Simulation summary

fcc Ir(111) substrate with a thin melt-and-quench Si3N4 coating, 48×10¹⁴ atoms/cm² in the layer, 2-sample average, 102 Å² lateral cell by r2SCAN meta-GGA (remark: a learned potential made the layer) → mean Ir-N bond length between added atoms and the substrate 2.11 Å, mean Ir-Si bond length between added atoms and the substrate 2.60 Å
fcc Ir(111) with 7.8 nm⁻² of N, randomly deposited and then annealed, mean over 2 configurations, 102 Å² surface unit cell by r2SCAN meta-GGA → mean Ir-N bond length between added atoms and the substrate 1.97 Å